Calculated properties

Formula & Symmetry & Theory & ΔE_f [eV atom⁻¹] \\
\hline
SnPb3S2Se2 & Pmm2 & PET-OMAD-S (machine-learned potential) & -0.51 \\